First-principles data

[GFN1-xTB (tight binding)] Al5P4Sb in Imm2, #44, constrained to the Ga5P4Sb lattice: frequency of the lowest Γ-point optical mode (negative values denote imaginary frequencies) = 53.95 cm⁻¹
[PET-OMat-S (machine-learned potential)] Al3CuLa in I4mm, #107: frequency of the lowest Γ-point optical mode (negative values denote imaginary frequencies) = 99.82 cm⁻¹
[DFT (LDA)] Pd2RhSc in P4/mmm, #123: frequency of the lowest Γ-point optical mode (negative values denote imaginary frequencies) = 146.0 cm⁻¹
[DFT (PBEsol)] AgLuSeTe in R-3m, #166: frequency of the lowest Γ-point optical mode (negative values denote imaginary frequencies) = 44.43 cm⁻¹
[SevenNet-l3i5 (machine-learned potential)] GaCoNi2 in F-43m, #216: frequency of the lowest Γ-point optical mode (negative values denote imaginary frequencies) = 179.9 cm⁻¹
[DFT (PBEsol)] CuAu-ordered AlGaAs2: frequency of the lowest Γ-point optical mode (negative values denote imaginary frequencies) = 83.32 cm⁻¹, lattice thermal conductivity at 300 K, averaged over x, y and z = 37.08 W/(m·K), in-plane (⊥ c) lattice thermal conductivity at 300 K = 38.09 W/(m·K), direction-averaged lattice contribution to the thermal conductivity at 300 K with every element isotopically pure = 37.58 W/(m·K) [experiment: Al0.5Ga0.5As (alloy, F-43m): thermal conductivity 11 W/(m K) (alloy)]
[DFT (r2SCAN)] L21 SnCo2Mn, under +3.38% shear between [110] and [001]: frequency of the lowest Γ-point optical mode (negative values denote imaginary frequencies) = 200.4 cm⁻¹
[MACE-MPA-0 (machine-learned potential)] AuLu2LiO2Te2 in P-4m2, #115: frequency of the lowest Γ-point optical mode (negative values denote imaginary frequencies) = 18.80 cm⁻¹
[GFN1-xTB (tight binding)] CaF2-type nickel disilicide, -2.25% biaxial strain parallel to (110), zero out-of-plane strain: frequency of the lowest Γ-point optical mode (negative values denote imaginary frequencies) = 196.2 cm⁻¹
[DFT (PBEsol)] CuLuO2 in R-3m, #166, (10-10) biaxial strain, ε = +2%: frequency of the lowest Γ-point optical mode (negative values denote imaginary frequencies) = 109.0 cm⁻¹
[DFT (r2SCAN)] Ag4NaCl5 in I4/mmm, #139, +1.5% strain applied along the [001] axis: frequency of the lowest Γ-point optical mode (negative values denote imaginary frequencies) = 23.87 cm⁻¹
[DFT (PBEsol)] Cu4K4SeS3 in Imm2, #44, (010) biaxial strain, ε = -1.2%: frequency of the lowest Γ-point optical mode (negative values denote imaginary frequencies) = 58.48 cm⁻¹